First-principles data

## theta-aluminum(III) oxide, Hf_Al–Si_Al pair, charge state -1, Cs symmetry
r²SCAN results
average distance between the defect Si atom and 3 neighboring O atoms: 1.724 angstrom
net integrated spin magnetization: 1 Bohr magnetons

## monoclinic zirconium(IV) oxide, Si_Zr defect, charge state 0, C1 symmetry
HSE06 at r2SCAN's lattice results
remark: the structure may be metastable in r2SCAN
average distance between the defect Si atom and 3 neighboring O atoms: 1.651 angstrom

## monoclinic hafnium(IV) oxide, Si_Hf–Y_Hf pair, charge state -1, C1 symmetry
r²SCAN results
remark: the structure may be metastable in r2SCAN
average distance between the defect Si atom and 3 neighboring O atoms: 1.645 angstrom
net integrated spin magnetization: 0 Bohr magnetons

## hafnium(IV) silicate [#141], Si_Hf defect, charge state -1, C1 symmetry
r²SCAN results
average distance between the defect Si atom and 3 neighboring O atoms: 1.750 angstrom
net integrated spin magnetization: 1 Bohr magnetons